First-principles data

[r²SCAN with a full core hole] amorphous InGaZnO4 of low density (4.75 g/cm³), O atom (neighbours Zn at 1.87 Å (which has 3 O), In at 2.09 Å (5 O), In at 2.10 Å (5 O)), defect-free, quenched sample 4, 1 eV broadening, energy scale calibrated to ZnO's measured peak (remark: such values missed their lab check; a learned potential made the glass): onset of the O K-edge absorption (where the cross-section reaches 0.25 Mb) = 531.15 eV, centroid of the O K-edge absorption (over 528 to 548 eV) = 538.41 eV, peak energy of the O K-edge absorption (1st of 4 peaks) = 532.2 eV, peak energy of the O K-edge absorption (2nd of 4 peaks) = 534.5 eV, peak energy of the O K-edge absorption (3rd of 4 peaks) = 539.4 eV, peak energy of the O K-edge absorption (4th of 4 peaks) = 541.2 eV